Computed values

uncovered (110) face of tungsten, N atom (bonded to N and O, and to 2 W of the surface) of intact adsorbed N2O, adsorbed at an areal density of 0.88/nm²
functional: RPBE ΔSCF on r²SCAN+rVV10 geometries
remark: not checked against measurements; at best metastable, as a reacted form is lower
core-level N 1s binding-energy shift (relative to N bonded to N and O in gaseous N2O, after adding the adsorbate-free surface's work function): -7.59 eV

uncovered (110) face of molybdenum, band of the skeletal bend at CH bonded to two C and two Mo (mixed with the Mo-C stretch of CH bonded to two C and Mo; the lower in wavenumber of 2 such; 2 modes per cell) at the reacting site after the step aniline → NHPh* + H* (aniline dissociates at a bond to H), cell area 1.1 nm²
functional: DFT (PBEsol)
remark: such values missed their lab check in r2SCAN+rVV10; the product may have lower forms
intensity-weighted ⟨ν̃_harm⟩: 511 cm⁻¹

elementary step CCHCH2CHCCHCHCO* + * → CHCHCCHCH2CHC* + CO* on Pt(111)
functional: optB88-vdW//rev-vdW-DF2
remark: the same calculation in rev-vdW-DF2 missed its lab check
forward activation barrier from the adsorbed reactant: 0.72 eV

hafnium nitride (HfN) in Fm-3m, cubic, Os solute, chemical-potential range limited by precipitation of the pure elements or by vacancies forming spontaneously, without other compounds as competing phases
functional: r2SCAN meta-GGA
remark: not checked against measurements
equilibrium interstitial diffusion activation energy Q in the Hf-rich limit, measured from its lowest-energy site: 6.01 eV
equilibrium interstitial diffusion activation energy Q in the N-rich limit, measured from its lowest-energy site: 6.89 eV

titanium aluminum carbide (Ti2AlC) in P63/mmc, hexagonal, vacancy-assisted Ca migration, substitutional on the Al site, paired with V_Al
functional: optB86b-vdW on r²SCAN geometries
remark: not checked against measurements; a structure wasn't relaxed in its final electronic state; activation energies built on it missed their lab check
activation energy for migration within the (001) plane: 0.79 eV
E_saddle,max (solute hops) − E_min (solute–vacancy pair): 0.41 eV

amorphous In-Ga oxide (In:Ga = 2:1), In atom (bonded to 5 O; 3.74 Å from the defect) (the higher in coupling of 2 such) at an O vacancy holding two H (charge 0; as two H on metals; the missing O was bonded to 2 In and 1 Ga; nearest metals Ga at 1.9 Å, In at 2.0 Å, In at 2.1 Å, In at 3.4 Å and In at 3.8 Å)
functional: HSE06 on r²SCAN geometries
remark: such values missed their lab check, which had only other elements; a learned potential made the glass; the structure isn't a minimum in HSE06; includes a lasting rearrangement of the glass; the sign means little, as η is near 1
C_Q (e²qQ/h) of ¹¹⁵In: 378 MHz

HfO4Si in I41/amd, tetragonal, Y–H complex (Y_Hf–H_i), charge -1, spin 1/2, about C1 symmetry, nucleus: Si with 4 O at 1.62 to 1.65 Å, 1.87 Å from the atom with the most spin
functional: DD-PBE0 on HSE06 geometries
remark: this charge is never the stable one; the isotropic part lacks core polarization
isotropic part of the ²⁹Si hyperfine tensor: 28.5 MHz
anisotropic part b of the silicon-29 hyperfine interaction (where A∥ = a + 2b): -1.69 MHz

clean silicon(001)-2×1 with its top two layers of germanium, reaction SiH4(g) → SiH3* + H* (dissociative adsorption) at the two atoms of one dimer (bare Ge and bare Ge), 2.36 nm² surface cell
functional: RPBE//r²SCAN+rVV10
remark: not checked against measurements
ΔE_ads before reaction (negative if bound): 0.18 eV

interstitial H in amorphous In-Ga-Mg oxide (In:Ga:Mg = 1:1:1), 154-atom sample no. 5, Fermi level at the conduction band minimum, against ½H2
functional: HISS
remark: a learned potential made the glass; not checked against measurements
E_form (q = +1, most stable site): -0.91 eV
lowest formation energy over sites at charge -1, considering only hydride configurations at -1: 0.10 eV
lowest formation energy over all sites for a hydroxyl next to two trapped electrons at charge -1: -0.47 eV

wurtzite GaN in P63mc, hexagonal, Mn–Li complex (Mn_Ga–Li_i), charge +1, spin 2, about C1 symmetry, nucleus: Ga with 4 N at 1.94 to 1.96 Å, 3.14 Å from the atom with the most spin
functional: HSE06 hybrid DFT
remark: the isotropic part lacks core polarization
⁶⁹Ga isotropic hyperfine coupling: 13.7 MHz
⁶⁹Ga anisotropic hyperfine parameter b (A∥ = a + 2b): 1.01 MHz

hydroxylated α-Al2O3 (0001) facet with bridge-bonded OH at a surface concentration of 15.3/nm², surface O atom (bonded to 2 Al, and to Al of the adsorbate; level with the adsorbate-free surface's top heavy atom) beside the adsorbed product of the step O-AlMeCl* + O3 → O-AlCl(CH2-OOOH)* (earlier: AlMe2Cl monomer binds at O-H and loses Me as CH4), adsorbed at an areal density of 0.73/nm²
functional: HSE06 ΔSCF on r²SCAN+rVV10 geometries
remark: its lab check passed, but had no case like this; the product may have lower forms
binding energy E_b of the oxygen 1s level with respect to the vacuum level of the surface without adsorbates (calibrated to one measured line): 533.92 eV
XPS chemical shift of O 1s from the substrate component: -0.24 eV

amorphous 3:2:1 indium-gallium-zinc oxide, O atom (bonded to 1 In and 2 Ga; 2.94 Å from the defect) at an O vacancy (charge +2; the missing O was bonded to 4 In; nearest metals In at 2.4 Å, In at 2.4 Å, In at 2.6 Å, In at 2.7 Å and Ga at 3.3 Å)
functional: r2SCAN meta-GGA
remark: not checked against measurements; a learned potential made the glass; includes a lasting rearrangement of the glass; without the cell's charged background, about 0.2 eV higher per unit of positive charge; with the core hole its sign may differ
ΔE_B(O 1s, initial state) with respect to the pristine-film O average: -0.01 eV
defect-induced initial-state shift in the O 1s binding energy of the same atom: -0.11 eV

bixbyite In2O3, substitutional Mo impurity at the In site, charge +2, spin 1/2, on the In site with 6 O at a mean 2.19 Å, about C2 symmetry, nucleus: In with 6 O at 2.14 to 2.42 Å, 3.43 Å from the atom with the most spin, mean of 2 alike
functional: r²SCAN on HSE06 geometries
C_Q(¹¹⁵In): 205 MHz
spin density integrated over the atom's Voronoi cell: 0.003 electrons

uncovered (111) face of rhodium, band of the in-plane vibration of H bonded to three Rh (8 modes per cell) at the reacting site after the step SiH3* → SiH2* + H* (earlier: SiH4 dissociates at its bond to H), cell area 1.0 nm²
functional: r²SCAN+rVV10
remark: such values missed their lab check in r2SCAN+rVV10; two H had left the Si atom beforehand, which the equation doesn't show; the product may have lower forms
intensity-weighted ⟨ν̃_harm⟩: 808 cm⁻¹
harmonic frequency with H replaced by D: 572 cm⁻¹

Ga2O3 in R-3c, corundum-type structure, in shear on (0001) along [-1100], other stresses relaxed
functional: r2SCAN meta-GGA
small-strain shear modulus: 86 GPa

amorphous In-Ga oxide (In:Ga = 1:5), Ga atom (bonded to 5 O; to 6 O without the defect; 2.36 Å from the defect) at an O vacancy with two H 4.2 and 7.2 Å away (charge +2; as one H on metal and a hydroxyl; the missing O was bonded to 3 Ga; the metals nearest to the vacant site are Ga at 1.9 Å, Ga at 2.2 Å, Ga at 2.3 Å, Ga at 3.0 Å and Ga at 3.0 Å)
functional: r2SCAN meta-GGA
remark: such values missed their lab check; a learned potential made the glass
⁷¹Ga quadrupole coupling constant (C_Q): -16.7 MHz
electric field gradient asymmetry parameter: 0.41

O2Si in P41212, tetragonal, cleavage fracture on (001) planes, α-cristobalite structure, cut between atomic planes 0.79 Å apart, with O outermost on both sides
functional: r²SCAN+rVV10 on r²SCAN geometries
remark: not checked against measurements; may depend on the slab's thickness; the slab may have begun to change phase, so it may depend on the thickness
work of cleavage into two relaxed (1×1) surfaces: 4.57 J/m^2

amorphous 1:4:1 indium-gallium-zinc oxide, O atom (bonded to 1 In and 3 Zn; 3.62 Å from the defect) at interstitial H (charge -1; as H on metal; nearest metals Ga at 1.6 Å, Zn at 2.4 Å, Ga at 2.8 Å, Zn at 2.9 Å and Ga at 3.0 Å)
functional: r2SCAN meta-GGA
remark: not checked against measurements; a learned potential made the glass; usually not the lowest form at this charge; without the cell's charged background, about 0.2 eV higher per unit of positive charge; with the core hole its sign may differ
ΔE_B(O 1s, initial state) with respect to the pristine-film O average: -0.22 eV
defect-induced initial-state shift in the O 1s binding energy of the same atom: -0.01 eV

a-In-Zn-O (cation ratio In:Zn = 1:5), O atom (bonded to 2 In and 2 Zn; 2.98 Å from the defect) at an O vacancy holding two H (charge 0; as two H on metals; the missing O was bonded to 4 Zn; nearest metals Zn at 1.9 Å, Zn at 1.9 Å, Zn at 2.3 Å, Zn at 2.4 Å and Zn at 3.1 Å)
functional: HSE06 on r²SCAN geometries
remark: such values missed their lab check; a learned potential made the glass
electric quadrupole coupling constant C_Q of the O-17 nucleus: 3.07 MHz

polar Pca2₁ HfO2 containing Mg on 6.25% of cation sites together with compensating O-site vacancies on 3.12% of O sites, -2% biaxial strain relative to the polar phase's (111) plane, lowest-energy orientation for this phase, one Hf30Mg2O62 SQS cell
functional: r2SCAN meta-GGA
remark: not checked against measurements
smallest pseudocubic lattice constant: 5.007 Å
intermediate pseudocubic lattice constant: 5.034 Å
largest pseudocubic lattice parameter: 5.188 Å

CH4* → CH3* + H* on Al/Co-terminated CoAl(110) with 7.7 CH3 per nm² already adsorbed, surface cell area 0.91 nm²
functional: r²SCAN+rVV10//rev-vdW-DF2
remark: not checked against measurements; the energy of spin polarization is rev-vdW-DF2's; the program warned about an electronic state; the slab's lower magnetic state isn't used
reaction energy relative to isolated adsorbed species, without coadsorbate interactions: 0.70 eV

thermal ALD of IrSi on Si-terminated IrSi(011) (axes b < a < c) from IrCp(CO)2, then Si2Cl6, then H2, doses: 10 Pa for 2 s then 100 Pa for 10 s then 100 Pa for 10 s, with 5 s purges
functional: a mean-field microkinetic model on optB88-vdW//rev-vdW-DF2 (worse than guessing on published processes)
remark: this model missed its lab check; growth from the precursor alone may be false; the precursor already loosens a ligand as it lands; the model has no sink for the precursor's carbon, so any that stays limits growth; no growth of IrSi; that may be false, as this functional puts deposition too far uphill
net Ir loading per cycle at T = 200 °C: 0.00 atoms/nm²

Al(C2H5)3···H pre-reaction complex for gas-phase abstraction leading to Al(C2H4)(C2H5)2 + H2, multiplicity: doublet
functional: ωB97M-V//ωB97X-D3(BJ)
remark: not checked against measurements
298 K enthalpy referenced to the isolated reactants: -69.5 kJ/mol

originally bare rutile-type SnO2(110) slab with 2.3 O nm⁻² removed and 2 Br added in place of each, reaction O(surface) + Br2(g) → 2 Br(surface) + 1/2 O2(g), 1.29 nm² surface cell
functional: HSE06//r²SCAN+rVV10
remark: not checked against measurements; sensitive to the slab's thickness
avg. reaction energy, zero to current coverage: -0.58 eV

decomposition of surface-bound CHC to surface-bound C2 and H on Ru(10-15) with 8.9 coadsorbed O atoms per nm², surface cell area 1.35 nm²
functional: rev-vdW-DF2
remark: the layer rearranges into a higher form than its reference, and a lower one may exist; the search may have missed a lower arrangement of the layer
C-H separation at the saddle point for the dissociating bond: 1.57 Å
ν‡ (magnitude of the imaginary frequency, fixed slab): 725 cm⁻¹
net charge on the adsorbate at the saddle point (Bader partitioning): -0.79 e
ZPE correction to the forward barrier: -0.13 eV

the reaction CH2N* → HCN* + H* on Si-terminated Mo3Si(110) precovered with 17.7 Si per nm², 1.35 nm² cell
functional: harmonic transition-state theory on optB88-vdW//rev-vdW-DF2
remark: the same calculation in rev-vdW-DF2 missed its lab check on clean surfaces' barriers; the surface itself rearranges; the layer rearranges into a higher form than its reference, and a lower one may exist; the search may have missed a lower arrangement of the layer
log10 of the forward rate coefficient in s⁻¹ at 200 °C: -0.6
log10 of the forward rate coefficient in s⁻¹ at 300 °C: 1.9
log10 of the forward rate coefficient in s⁻¹ at 400 °C: 3.7

a free-standing (010) film of 6 cation layers cut from polar orthorhombic (Pca21) ZrO2, polar axis c, 2×1 cell, bare, doped with 2 Y for Zr and 1 O vacancy per 54 Å² cell, dopants in the outermost cation layer
functional: r²SCAN+rVV10
remark: not checked against measurements
mean doping-induced bond-vector change in cation layer 1 from the dopant-side face: 0.67 Å
mean doping-induced bond-vector change in cation layer 2 from the dopant-side face: 0.29 Å
mean doping-induced bond-vector change in cation layer 3 from the dopant-side face: 0.11 Å
mean doping-induced bond-vector change in cation layer 4 from the dopant-side face: 0.03 Å
mean doping-induced bond-vector change in cation layer 5 from the dopant-side face: 0.01 Å
mean doping-induced bond-vector change in cation layer 6 from the dopant-side face: 0.01 Å

zinc-blende AsGa, Mg–Li complex (Mg_Ga–Li_i), charge 0, C2v symmetry, local vibrational mode: the 3rd highest of 6
functional: r2SCAN meta-GGA
harmonic frequency shift on replacing the defect's ⁷Li with ⁶Li: 25.2 cm⁻¹
harmonic isotopic frequency shift on replacing ²⁴Mg with ²⁶Mg at the defect's Mg site: -0.4 cm⁻¹

molybdenum silicide (MoSi2) in I4/mmm, tetragonal, substitutional Cr impurity at the Mo site
functional: r2SCAN meta-GGA
remark: not checked against measurements; may not be converged with the cell's size
heat of solution of chromium (references: bulk Cr and bulk Mo): 0.90 eV

gas-phase reaction SiH(CH3)2(OH) + H2O → SiH(CH3)(OH)2 + CH4
functional: transition-state theory with Eckart tunneling on PBE0-D3(BJ)//ωB97X-D3(BJ)
remark: the same calculation in ωB97M-V missed its lab check on rates
decadic logarithm of the reaction rate constant in cm³ per molecule per second at 100 °C in the high-pressure limit: -35.9
decadic logarithm of the reaction rate constant in cm³ per molecule per second at 200 °C in the high-pressure limit: -31.5
decadic logarithm of the reaction rate constant in cm³ per molecule per second at 300 °C in the high-pressure limit: -28.6
decadic logarithm of the reaction rate constant in cm³ per molecule per second at 400 °C in the high-pressure limit: -26.5

sphalerite-type CdTe, cadmium divacancy (V_Cd–V_Cd), ground-state configuration in each charge state
functional: HSE06 hybrid DFT
remark: not checked against measurements
variation in defect formation energy with Fermi level at the top of the valence band, charge state -2, isotropic volume change of -1.5%: -152 meV
variation in defect formation energy with Fermi level at the top of the valence band, charge state -2, isotropic volume change of +1.5%: 113 meV
E_f(ε) − E_f(0) for charge state q = -2 with E_F at the VBM, biaxial strain ε = -2% in the (001) plane, most favorable orientation: -368 meV
E_f(ε) − E_f(0) for charge state q = -2 with E_F at the VBM, biaxial strain ε = +2% in the (001) plane, most favorable orientation: -140 meV
formation enthalpy change of the defect in charge state -2 with uniaxial loading along [110] to -1% strain, preferred orientation, Fermi energy at the valence-band edge: -157 meV
formation enthalpy change of the defect in charge state -2 with uniaxial loading along [110] to +1% strain, preferred orientation, Fermi energy at the valence-band edge: -37 meV

o-HfO2 in Pca21, orthorhombic, Ta–H complex (Ta_Hf–H_i), charge -3, spin 1/2, about C1 symmetry, nucleus: O with 3 Hf at 2.10 to 2.24 Å and 1 Ta at 2.33 Å, 2.33 Å from the atom with the most spin
functional: HSE06 hybrid DFT
remark: the electron may be partly the host's own
principal component of A(¹⁷O) with the smallest absolute value: -5.85 MHz
intermediate-magnitude principal value of the ¹⁷O hyperfine tensor: -6.64 MHz
¹⁷O principal hyperfine coupling constant (largest in magnitude): -16.0 MHz
core correction A_1c to the ¹⁷O Fermi-contact hyperfine coupling: 1.60 MHz